Computed values

DFT-PBEsol predicts that Bi2O2Se (space group I4/mmm) (+1.5% uniaxial strain along [001]) has a strain energy Es of 1.205 meV/atom and a uniaxial stress (tension positive) of 1.579 GPa.
PBE+D3(BJ) predicts that As1 Cl1 Fe1 Zn1 (space group Cm) (using the MnZnAsCl cell parameters) has a theoretical Eg of 0.00 eV.
DFT-PBE predicts that Mo1 O6 Ta3 (space group R3) (remark: doubtful: it includes the strain energy of another functional's geometry) has a formation energy from the elements of -2.04 eV/atom.
revPBE+D3(BJ) gives S2 Se1 Sn2 Te1 (space group P3m1) (-1% uniaxial strain parallel to [0001]) a D(E) averaged from about 0.4 eV below to about 0.4 eV above EF of 0.256 states/eV per atom.